rhombohedral SrMg$_{2}$Rh intermetallic [R3m, rhombohedral], (11-20)-oriented surface, 9.2 Å slab by HSE06 -> work function 3.16 eV
Ti$_{2}$TaIr intermetallic, (110)-cut slab, thickness ~9 Å, Ni replacing the outermost Ir atoms by GAM -> work function 4.05 eV
palladium(IV) fluoride, platinum on the palladium site ($\mathrm{Pt_{Pd}}$) in a sheet, substitution level 1/4 by PBEsol -> work function 8.97 eV
W3MoCr2 [P4/mmm], (101) surface, 11.6 Å film by BLYP -> work function 3.85 eV